Calculated properties

Formula; System; Functional; Remark; Quadrupole coupling C_Q of ¹⁷O [MHz]
a-InGaZnO4; "O atom (bonded to 1 In, 1 Ga and 1 Zn; 3.01 Å from the defect) at interstitial H (charge -1; as H on metal; nearest metals Ga at 1.7 Å, Zn at 1.7 Å, Ga at 3.0 Å, In at 3.3 Å and Ga at 3.4 Å)"; HSE06 on r2SCAN geometries; "such values missed their lab check; a learned potential made the glass; the structure isn't a minimum in HSE06; usually not the lowest form at this charge"; 5.17